[PBE0-D3(BJ) on r²SCAN+rVV10 geometries] densified a-SiO2, reaction Si-O + H2 → Si-H + H-O of one molecule with one Si-O bond, for cleavage of one 1.65 Å bond selected for a low transition-state energy, where the attacked Si has 4 O neighbors and the departing O has 2 Si neighbors, with an Si–O–Si angle of 124° (remark: barely checked against measurements; the glass is a bond-switching model; probably about 0.2 eV too low, to judge by coupled cluster on molecules): transition-state energy relative to the gas-phase molecule and pristine glass = 1.76 eV, energy barrier relative to the most stable pre-reaction complex at the bond = 1.42 eV
[rev-vdW-DF2] the reaction cyclo[C(CH)CCCHCH(O)]* + O* → cyclo[C(CH)CCCCH(O)]* + OH* on Ir(100) (remark: this method missed its lab check): activation energy relative to the separately adsorbed reactants = 1.46 eV
[optB88-vdW on rev-vdW-DF2 geometries] H-passivated Ge(111) surface with one H per top-layer Ge, ordered monolayer of the alkyne C6H10 (Ge-H* + R-C≡CH → Ge-CH=CHR*, R = butyl), surface density 3.61 molecules per nm², 1 in each cell (remark: this kind of calculation missed its lab check; such changes were mostly too negative): work function change upon coating (vacuum level shift, no band bending) = -0.85 eV
[PBEsol] Cr at the coincidence interface of Mo(001) with TiN(001), one solute atom per 0.79 nm², matched at 8:9 surface cells, rotated by 45°, TiN strained by -0.7% and -0.7% (remark: the same calculation in r2SCAN missed its lab check; an idealized interface, with no sites tried inside the TiN): Rice-Wang change in work of separation per solute atom, solute on the Mo fracture surface (negative if embrittling) = 0.66 eV
[HSE06+D3(BJ)] O dangling bond (backed by three Hf) with added H near the interface of amorphous HfO2 on monolayer WS2, in the amorphous HfO2, 1.9 Å away from interface 1 (remark: one site in one model): net spin polarization N↑ − N↓ in charge state 0 = 0.00 μB
[LAK on r²SCAN geometries] CdTe:Cu (F-43m, N_Cu = 9.0×10²⁰ cm⁻³, 6.25% of Cd sites), non-SOC calculation, ordered array of charge-neutral dopants, undoped r2SCAN+rVV10 cell parameters (remark: not checked against measurements): ΔE_VBM (doped minus undoped, host cores aligned) = 0.197 eV, unfolded spectral weight of the valence band maximum = 85 %, Cu character of the VBM = 17 %, EC(doped) − EC(undoped) with the host cores aligned = 0.034 eV, unfolded spectral weight of the conduction band minimum = 100 %, Cu share of the CB edge = 2.0 %
[r²SCAN on HSE06 geometries] wurtzite AlN (P63mc), Zr on Al's site next to interstitial N, charge -1, spin 1/2, about C1 symmetry, nucleus: Al with 5 N at 1.89 to 1.97 Å, 1.89 Å from the atom with the most spin (remark: this charge is never the stable one): quadrupole coupling constant CQ(²⁷Al) = 4.26 MHz, atomic spin population (Voronoi partitioning) = 0.001 electrons
[DD-RSH-CAM] HfSiO4 (I41/amd), Zr on Si's site (remark: this charge state isn't settled): nearest-neighbor Zr-O distance (charge state -1) = 1.95 Å, Zr displacement from the ideal lattice site, charge state -1 = 0.00 Å, nearest-neighbor Zr-O distance (charge state -2) = 1.91 Å, Zr displacement from the ideal lattice site, charge state -2 = 0.37 Å, nearest-neighbor Zr-O distance (charge state -4) = 1.96 Å, Zr displacement from the ideal lattice site, charge state -4 = 0.25 Å
[r2SCAN] cubic CdTe, vacancy–H defect pair (V_Te–H_i), defect charge of -1 (remark: the vacancy's electrons may be shared out unevenly): Te Bader charge averaged over 4 atoms located 5.2 Å from the center of the defect = -0.61 e, Cd Bader charge averaged over 2 atoms located 6.2 Å from the center of the defect = 0.58 e
[BEEF-vdW on rev-vdW-DF2 geometries] hydroxylated α-Al2O3(0001), with 15.3 bridging OH per nm², ordered monolayer of the silanetriol C6H3F5O3Si (O-H* + R-Si(OH)3 → O-Si(OH)2R* + H2O, R = pentafluorophenyl), 2.56 molecules per nm², 1 per cell (remark: not checked against measurements; the silanes aren't cross-linked): ΔE_rxn per molecule (vs uncoated surface + gas, negative if favourable) = -0.10 eV
[PBEsol ΔSCF on r²SCAN+rVV10 geometries] OH-terminated m-ZrO2(-111) (4.5 bridging OH nm⁻²), Cl atom (in BCl2; bonded to B, and to Zr of the surface; one of 2 alike) of the adsorbed product of the step O-H* + BCl3 → O-BCl2* + HCl, coverage = 0.75/nm2 (remark: its lab check passed, but had no case like this; the product may have lower forms): binding energy Eb of the chlorine 2p3/2 level with respect to the vacuum level of the surface without adsorbates (calibrated to one measured line) = 203.70 eV
[ωB97M-V/C-PCM//B3LYP-D4] aqueous cleavage of the Si-O bond of Si(OH)2-O in the ring Si(OH)2O(Si(OH)2O)2 (a cluster model of strained SiO2) by HF2⁻, with 3 extra explicit water molecules and 1 M etchant, via an associative route (remark: this method missed its lab check): free energy of the adduct intermediate relative to the isolated reactants at 25 °C = 10.3 kJ/mol
[HSE06] β-Ga2O3 (C2/m), Cl–Li defect pair (Cl_O–Li_Ga), charge +1, spin 1, on the Ga site with 4 O at a mean 1.84 Å and the O site with 3 Ga at a mean 1.91 Å, about Cs symmetry, nucleus: Ga with 4 O at 1.83 to 1.86 Å, 3.19 Å from the atom with the most spin, mean of 2 alike (remark: the isotropic part lacks core polarization): gallium-69 hyperfine parameter along the principal axis of weakest coupling = -9.94 MHz, middle principal value of A(⁶⁹Ga) by magnitude = -10.8 MHz, ⁶⁹Ga principal hyperfine coupling constant (largest in magnitude) = -10.9 MHz
[r²SCAN on HSE06 geometries] monoclinic HfO2 (P21/c), Lu–Nb defect pair (Lu_Hf–Nb_Hf), charge -1, spin 1/2, about C1 symmetry, nucleus: Nb with 7 O at 2.00 to 2.27 Å, part of the defect and with the most spin (remark: transition-metal guests' couplings missed their lab check; much of the isotropic part may be the PAW potential's error; the PAW potential put a test molecule's isotropic part far off; the orbital term is left out, and may be large; in a test radical the isotropic part was over 25% off the all-electron value): isotropic part of the ⁹³Nb hyperfine tensor = -269 MHz
[HSE06 on r²SCAN+rVV10 geometries] charge-compensated Ba-doped tetragonal HfO2 (P42/nmc) with Ba on 6.25% of cation sites and vacancies on 3.12% of O sites, Hf30Ba2O62 SQS supercell, one configuration, matched to the polar phase's (111) plane at +2% biaxial strain, own lowest-energy orientation (remark: the same calculation in r2SCAN+rVV10 missed its lab check; the tetragonal cell is distorted, and is tetragonal only on average): relative energy (polar Pca2_1 film = 0) = 3.1 meV per formula unit
[ωB97M-V/SMD//B3LYP-D4] the intermediate in the aqueous oxidation of the Si-H bond of Si(OSiH3)3-H (a cluster model of silicon's native oxide) by H2SO5, 3 further explicit waters, etchant at 1 mol/L, its parts already together, multistep oxidation; at this point: adduct: Wiberg bond index of the Si–H bond to the leaving group = 0.84, IAO-derived charge of the silicon center = 1.63 e, IAO partial charge of the leaving hydrogen atom = -0.20 e
[LAK on r²SCAN geometries] amorphous phase of In-Ga-Zn-O with 2:3:1 cation stoichiometry, O atom (bonded to 2 In, 1 Ga and 1 Zn; 3.62 Å from the defect) at interstitial H (charge -1; as a hydroxyl; nearest metals Ga at 2.4 Å, Zn at 2.6 Å, In at 2.8 Å, Ga at 3.0 Å and Ga at 3.1 Å) (remark: such values missed their lab check; a learned potential made the glass; metals trap two of the electrons, and in HSE06 such forms are almost never as stable as charge +1; includes a lasting rearrangement of the glass): ¹⁷O quadrupole coupling constant (C_Q) = 3.17 MHz
[HSE06 on r²SCAN geometries] amorphous InGaO_x (In/Ga = 2/1), O atom (bonded to 3 Ga; 3.50 Å from the defect) at interstitial H (charge +1; as a hydroxyl; nearest metals In at 2.4 Å, In at 2.4 Å, In at 3.0 Å, Ga at 3.1 Å and Ga at 3.1 Å) (remark: such values missed their lab check; a learned potential made the glass): ¹⁷O quadrupole coupling constant (C_Q) = 7.21 MHz
[RPBE//rev-vdW-DF2] adsorbed Ni(CH2CHCH2)2 on Ni–Si-terminated NiSi(010) (lattice constants ordered b < a < c) (remark: the same calculation in rev-vdW-DF2 missed its lab check on binding energies; some starts fell apart, so it may be short-lived): ΔG_ads (harmonic approximation, 200 °C, 10 Pa) = -0.21 eV, ΔG_ads (harmonic approximation, 300 °C, 10 Pa) = 0.09 eV, ΔG_ads (harmonic approximation, 400 °C, 10 Pa) = 0.40 eV
[PBEsol ΔSCF on r²SCAN+rVV10 geometries] F-terminated Si(100)-(2×1) (one F per dimer atom), F atom (in C5H2F6O2; bonded to C; F-C 1.33 Å; one of 3 alike) of reacted hexafluoroacetylacetone (enol) (inserted into a surface Si-Si bond), coverage = 0.85/nm2 (remark: not checked against measurements; other products may be lower): F 1s binding energy shift with respect to F bonded to C in Hhfac vapor, average of 3 like atoms = -0.88 eV
[r²SCAN+rVV10] 1T-HfS2 (P-3m1), substitutional Bi on the S site: nearest-neighbor Bi-Hf distance (charge state +1) = 3.15 Å, Bi displacement from the ideal lattice site, charge state +1 = 0.64 Å, nearest-neighbor Bi-Hf distance (charge state 0) = 2.99 Å, Bi displacement from the ideal lattice site, charge state 0 = 0.54 Å, nearest-neighbor Bi-Hf distance (charge state -1) = 2.87 Å, Bi displacement from the ideal lattice site, charge state -1 = 0.50 Å
[r²SCAN-D4/SMD//B3LYP-D4] Y–O bond cleavage in YCl2(H2O)-OY(OH)2(H2O) (a cluster model of Y2O3) by HCl in aqueous solution, 3 additional explicit water molecules, 1 M pre-associated etchant, alternative to the lowest pathway found, incoming group binds to the metal first (remark: this method missed its lab check; the metal has fewer neighbors than in many solids, so may react far more easily than its film; the metal may hold too few waters; ωB97M-V's barriers on metals are below measured ones; forms with a further bridge, which can be much lower, were left out): activation free energy at 25 °C (largest rise from the reactants or any earlier minimum) = 47.6 kJ/mol
[r2SCAN] amorphous InZnO_x (In/Zn = 5/1), O atom (bonded to 1 In and 3 Zn; 2.51 Å from the defect) at an O vacancy holding two H (charge 0; as two H on metals; the missing O was bonded to 2 In and 1 Zn; nearest metals Zn at 2.0 Å, In at 2.2 Å, In at 2.5 Å, Zn at 2.7 Å and In at 3.5 Å) (remark: such values missed their lab check; a learned potential made the glass; includes a lasting rearrangement of the glass): ¹⁷O quadrupole coupling constant (C_Q) = 1.10 MHz, quadrupolar asymmetry parameter ηQ = 0.60
[r²SCAN+rVV10] pyridine adsorbed on Pt(111), with a quarter layer of O in fcc hollows (2×2), coverage 0.94 per nm², intact (remark: at best metastable, as a reacted form is lower in r2SCAN+rVV10): deformation energy of the surface = 0.19 eV, adsorbate preparation energy = 0.03 eV, adsorbate-surface interaction energy relative to the deformed fragments = -1.67 eV, nonlocal correlation contribution to the adsorption energy (dispersion) = -0.45 eV
[r2SCAN] amorphous GaZnO_x (Ga/Zn = 1/5), O atom (bonded to 3 Zn; 3.72 Å from the defect) at interstitial H (charge -1; as H on metal; nearest metals Zn at 1.6 Å, Zn at 1.8 Å, Zn at 3.1 Å, Zn at 3.2 Å and Ga at 3.3 Å) (remark: not checked against measurements; a learned potential made the glass; usually not the lowest form at this charge; without the cell's charged background, about 0.2 eV higher per unit of positive charge; with the core hole its sign may differ): initial-state O 1s core-level shift (CLS) from the mean O binding energy in the defect-free film = -0.47 eV, initial-state oxygen 1s core-electron binding energy minus that of the same atom without the defect = 0.07 eV
[BEEF-vdW on rev-vdW-DF2 geometries] pristine RuAl(110), ordered monolayer of the thiol C12H10S (R-SH → RS* + ½ H2, R = biphenyl-4-yl), surface density 3.19 molecules per nm², 2 in each cell (remark: not checked against measurements; r2SCAN+rVV10's magnetism here may be an artefact): work function of the surface without the monolayer = 4.91 eV
[DD-RSH-CAM] Ge4SeS3 (P-1), substitutional Ni on the Ge site, atomically ordered alloy, substitution at the 2i Wyckoff site, 3 neighbouring S atoms, average site–S distance 2.44 Å: nearest-neighbor Ni-S distance (charge state 0) = 2.33 Å, Ni displacement from the ideal lattice site, charge state 0 = 0.35 Å
[r²SCAN+rVV10] β-Si3N4 (0001) with surface densities of 6.0 nm⁻² for NH2 and 6.0 nm⁻² for NH, Cl atom (in a molecule with no bond to the surface; bonded to Cl) of intact adsorbed Cl2, coverage = 0.67/nm2: r(Cl-Cl) = 2.20 Å, vertical distance above the highest heavy atom of the adsorbate-free surface = 2.4 Å
[LC-ωPBE-D3(BJ)/SMD//B3LYP-D4] HF2⁻-induced Si–Si cleavage of Si(SiH3)(OH)2-SiH3 in water (cluster model for Si), microsolvated with 1 extra H2O, 1 mol·L⁻¹ etchant, associative (via adduct) (remark: this method missed its lab check; the change with temperature is unreliable; with so few waters the barrier may be far off): log10 of the Eyring rate constant per bond (s⁻¹) at 80 °C and 1 M etchant = 0.1
[HSE06 on r²SCAN geometries] amorphous phase of In-Ga-Zn-O with 4:1:1 cation stoichiometry, H atom (of a hydroxyl; nearest O at 1.023 and 1.56 Å; its O has Ga at 1.98 Å (which has 4 O), Zn at 2.05 Å (4 O), In at 2.23 Å (6 O)) at interstitial H (charge +1; as a hydroxyl; nearest metals Zn at 2.4 Å, Ga at 2.5 Å, In at 2.6 Å, In at 2.8 Å and In at 2.9 Å) (remark: such values missed their lab check, which had only other elements; a learned potential made the glass): C_Q (e²qQ/h) of ²H = 0.143 MHz, quadrupolar asymmetry parameter ηQ = 0.07
[r2SCAN] O vacancy holding one H in amorphous In-Nb oxide (In:Nb = 5:1) (remark: a learned potential made the glass; not checked against measurements; the RPA puts such levels lower in energy; single trapped electrons weren't searched, and may be lower in hybrids; some of its traps are shallow in r2SCAN, and may ionise in a larger cell): std. dev. of the charge-state transition level ε(+1/-1) over sites = 0.29 eV, σ[ε(+1/-1)] over sites, any downhill hops included for each charge state = 0.27 eV
[r²SCAN+rVV10] rhombohedral Sb2Te3 (R-3m), substitutional Rh on the Sb site: Q_Bader(Rh), q = 0 = -0.03 e